Calculated properties

| Compound | Space group | System | Method | Remark | Result |
|---|---|---|---|---|---|
| Zr$_{2}$NiSi$_{3}$ | Fmmm, No. 69 | V$_{\mathrm{Si}}^{×}$ defect (site 2 of 2), 24-atom supercell, referenced to the pure elements | DFT (PBEsol) | - | formation energy 2.07 eV |
| InTaO$_{4}$ | I4$_{1}$md, No. 109 | - | DFT (r2SCAN) | - | onset of strong absorption (10 per μm) 4.498 eV; reflectance at 589 nm 14.64 %; refractive index at 589 nm 2.240; extinction coefficient at 589 nm 0.000; refractive index at 193 nm 1.788 |
| (100) CaMnOS surface | Cmc2$_{1}$, No. 36 | 3.7 Å thick | r²SCAN+rVV10 | not the ground state; doubtful: the cells may differ in a second way, such as a distortion that only some of them made, so their differences needn't come from the stated change | ionization energy 3.97 eV |
| Nb4CrN5 | I4/m | (001) surface, 6.5 Å film | HSE12s | - | largest spin moment on one atom 3.260 μB |
| (100) V$_{2}$MoAu surface | P4/nmm, No. 129 | 9.2 Å thick | HSE03 | - | theoretical band gap 0.00 eV |
| ZrTaSe$_{2}$Te$_{2}$ | P$\bar{3}$m1, No. 164 | - | LDA (VWN) | - | density of states within about 0.4 eV of the Fermi level 0.421 states/eV per atom |
| Fe8Co7Ni | I4/mmm | neutral Co vacancy (site 4 of 4), 32-atom cell | hybrid DFT (HSE06) | - | density of states within about 0.4 eV of the Fermi level 0.207 states/eV per atom; spin polarisation near the Fermi level 6.75 %; net spin moment of the cell 77.89 μB; largest spin moment on one atom 3.419 μB |
| Zr$_{3}$Se$_{4}$Te$_{2}$ | C2/m, No. 12 | ultrathin sheet, 1 layer thick | HSE06+D3(BJ) | - | electron affinity 4.89 eV |
| Ba6Se3S2 | C2 | - | DFT (r2SCAN) | - | energy of mixing from Ba6S5 and Ba6Se5 in the C2/m structure 4.176 meV/atom |
| NbV$_{3}$Rh$_{4}$In$_{2}$ | Amm2, No. 38 | - | HISS | - | theoretical band gap 0.00 eV |
| Hf2TiTe6 | - | neutral Te vacancy (next to 3 Hf) in a sheet, 27-atom cell, from the pure elements | hybrid DFT (HSE06) | doubtful: it includes the strain energy of another functional's geometry | formation energy 2.89 eV |
| La$_{3}$InO$_{3}$ | C2/m, No. 12 | V$_{\mathrm{O}}^{×}$ defect (site 2 of 3), supercell size: 28 atoms | optPBE-vdW | doubtful | density of states within about 0.4 eV of the Fermi level 0.323 states/eV per atom |